formula & case & functional & remark & result \\
\hline
freestanding Hf$_{0.5}$Zr$_{0.5}$O$_2$ membrane with (011) faces and 6 cation layers, derived from the polar oIII polymorph (Pca2_1) & polarized along c, alternating planes of hafnium and zirconium, F⁻ attached to the positive face and fluorine substituted for oxygen on the negative face, 1 of each per 37 Å² & r2SCAN+rVV10 & not checked against measurements; the k-mesh can miss a band edge & electron affinity (from the bulk band edge, polarization's positive face) 3.96 eV; electron affinity (from the bulk band edge, polarization's negative face) 2.06 eV \\
D019 Al3Y(0001) with 16.0 O atoms per nm², deposited at random and annealed & mean of 2 realizations, slab cross-section 137 Å² & PBEsol + Boltzmann transport & the same calculation in r2SCAN missed its lab check on pure metals & diffuseness 1 - p of electron scattering (share of drift momentum lost, 0 if specular) 0.664; added resistivity times thickness per surface of a thick film 40.45 μΩ cm nm \\
the gas-phase reaction Zr(nPr)4 → ZrH(nPr)3 + propene & - & r2SCAN-D4//PBE0-D3(BJ) & not checked against measurements & reaction enthalpy at 298 K 114.4 kJ/mol \\
6-layer WSe$_2$ with AbA BcB AbA BcB AbA BcB stacking & stacking notation starts at the bottom, capitals mark anions & HSE06-D3(BJ) on r2SCAN+rVV10 geometries & not checked against measurements & electrostatic potential step (vacuum above minus below) -44.6 mV; out-of-plane 2D polarization (positive upward) -0.395 pC/m \\
layered hexagonal (held flat) AlN with Y on 16.7% of the cation sites & clamped to the wurtzite phase's (0001) plane at 0% biaxial strain, one quasi-random Al40Y8N48 cell & r2SCAN+rVV10 & - & volume per cation site 21.01 Å³; c/a ratio 1.448; mean in-plane stress (positive if tensile) -24.8 GPa \\
H⁻ + IO⁺ ion-pair channel of gas-phase HOI under electron impact & - & PBE0-D3(BJ)//ωB97X-D3(BJ) & not checked against measurements & thermochemical threshold energy at 0 K 13.13 eV \\
Zr-substituted rutile TiO$_2$ (1 Zr_Ti per 8-f.u. cell) & fully strained epitaxial (101) film on SnO$_2$, P1 phase, ideal rutile axes, monodomain, T = 0 K, fixed strain & DFT-LDA & the same calculation in r2SCAN+rVV10 missed its lab check; for one orientation of the dopants; the cell is polar, so this may be a frozen ferroelectric's response; r2SCAN+rVV10 missed a lab check of how strain shifts anatase's soft mode; undoped rutile TiO2 comes out much too soft & polarization induced by 1 MV/cm (normal to the film, in the softer sense) 11.75 μC/cm²; energy density stored at 1 MV/cm (normal to the film, in the softer sense) 5.87 J/cm³ \\
w-ZnO:Mg with Mg at 8.33% of cation sites & fully relaxed Zn$_{44}$Mg$_4$O$_{48}$ supercell, one special quasi-random structure & r2SCAN+rVV10 & not checked against measurements & electromechanical coupling kt² 9.4 % \\
fcc Ir(322) with a flat, clean surface & primitive surface cell & LAK + Boltzmann transport & the same calculation in r2SCAN missed its lab check & diffuseness 1 - p of electron scattering (share of drift momentum lost, 0 if specular) 0.756; added resistivity times thickness per surface of a thick film (averaged over current directions) 4.81 μΩ cm nm; added resistivity times thickness per surface of a thick film (current along [01-1]) 3.76 μΩ cm nm; added resistivity times thickness per surface of a thick film (current along [4-3-3]) 5.85 μΩ cm nm; diffuseness 1 - p of electron scattering (share of drift momentum lost, 0 if specular) (before relaxation) 0.736; added resistivity times thickness per surface of a thick film (if it were fully diffuse) 6.36 μΩ cm nm \\
aqueous cleavage of the Si-N bond of Si(SiH3)(NH2)2-NHSiH3 (a cluster model of silicon-rich nitride) by OH⁻ & 3 extra explicit H2O, [etchant] = 1 M, associative pathway & r2SCAN-D4/SMD//B3LYP-D4 & this method missed its lab check; ωB97M-V's Si-N barriers are far below those from measured etch rates & Gibbs energy barrier at 25 °C (largest rise from the reactants or any minimum reached first) 45.8 kJ/mol; log10 of the Eyring rate per bond in s⁻¹ (25 °C, 1 mol/L of etchant) 4.8 \\
O vacancy near the interface of SiO$_2$ on the (0001) and (000-1) faces of 4H-SiC & 0.9 Å into the amorphous SiO2 from interface 1, the Si face, (0001), of 4H-SiC against SiO2, total charge 0, reaction: Si-Si + H2O → Si-OH + H-Si & RPBE & one path at one site in one model; the bonds that change differ from those named; an end point may not be fully relaxed; not checked against measurements & reaction energy (final less initial state) 0.18 eV \\
w-AlN:La with La at 16.7% of cation sites & (0001) film, -2% biaxial strain, one Al$_{40}$La$_8$N$_{48}$ SQS, single-domain & r2SCAN+rVV10 & not checked against measurements & elastic constant C11 307 GPa; elastic constant C12 157 GPa; elastic constant C13 111 GPa; elastic constant C33 339 GPa; elastic constant C44 74 GPa \\